Simulation summary

Y-Co-Sn compound Y2CoSn6 (Cmmm), 119Sn Mössbauer parameters by r²SCAN → average Mössbauer isomer shift (IS) referenced to CaSnO3 or SnO2 2.03 mm/s